DFT results

Q: What does r²SCAN+rVV10 give for the KSmS₂ (0001) surface [No. 166]?
A: The E_surf is 0.66 J/m2.

Q: What does r²SCAN+rVV10 give for the (110) facet of InO(OH) [No. 31]?
A: The E_surf is 1.07 J/m2.

Q: What does r2SCAN give for the K₂SnS₃ (101) surface [No. 2]?
A: The E_surf is 0.16 J/m2.

Q: What does r2SCAN give for the ZnBe₃Te₄ (112̄0) surface [No. 160]?
A: The E_surf is 0.36 J/m2.